## tetragonal Co5Pd (110) (P4/mmm, tetragonal), 7.2 Å film
DFT-PBEsol results
remark: doubtful
spin polarization near the Fermi level: -79.78 %

## cubic GdMg3 (110) (Fm-3m, cubic), 7.7 Å film
TASK results
remark: not the ground state
spin polarization near the Fermi level: -20.85 %
largest atomic spin magnetic moment: 7.164 μB

## orthorhombic Cl2IV (Amm2, orthorhombic), Hf-on-vanadium substitution (Hf_{V}), 1 in 8
r2SCAN+rVV10 results
spin polarization near the Fermi level: 99.37 %
total spin magnetic moment of the cell: 15 μB
largest atomic spin magnetic moment: 2.171 μB

## cubic CrFeTa2 (Pm-3m, cubic)
DFT (r2SCAN) results
remark: doubtful: the run may have ended in a false, metastable or unconverged electronic or spin state
spin polarization near the Fermi level: 8.06 %
largest atomic spin magnetic moment: 1.522 μB

## D019 InNi3
hybrid DFT (HSE06) results
remark: doubtful: the average over energy may be far from the value at the Fermi level itself, and can even change the other way
spin polarization near the Fermi level: -34.77 %

## tetragonal Al4Cu3Mn (110) (P4/mmm, tetragonal), 4.1 Å film
DFT (r2SCAN) results
remark: doubtful
spin polarization near the Fermi level: -25.70 %

## tetragonal CrZn4 (110) (I4/m, tetragonal), 8.4 Å film
hybrid DFT (HSE06) results
remark: doubtful
spin polarization near the Fermi level: -29.79 %

## Co2Pt2Cu5 (Imm2)
DFT (r2SCAN) results
spin polarization near the Fermi level: -53.70 %
largest atomic spin magnetic moment: 2.056 μB
ΔE_mix vs. I4/mmm Co4Cu5 and I4/mmm Pt4Cu5: -45.34 meV per atom

## tetragonal EuSn2Zn2 (100) (P4/nmm, tetragonal), 6.8 Å film
hybrid DFT (HSE06) results
spin polarization near the Fermi level: -14.64 %
largest atomic spin magnetic moment: 7.020 μB

## tetragonal CoFe2Ni2Pt (110) (P4mm, tetragonal), 5.5 Å film
DFT-PBEsol results
remark: doubtful
spin polarization near the Fermi level: -45.48 %

## hexagonal AuC2Cr4Ga (P-6m2, hexagonal), neutral antisite Ga on the Cr sublattice (Ga_{Cr}) (site 1 of 2), 32-atom cell
DFT (r2SCAN) results
remark: doubtful
spin polarization near the Fermi level: 34.30 %
total spin magnetic moment of the cell: 10.99 μB
largest atomic spin magnetic moment: 2.087 μB

## monoclinic Fe3Ni2Pt4 (100) (C2/m, monoclinic), 7.8 Å film
hybrid DFT (HSE06) results
remark: doubtful
spin polarization near the Fermi level: -7.03 %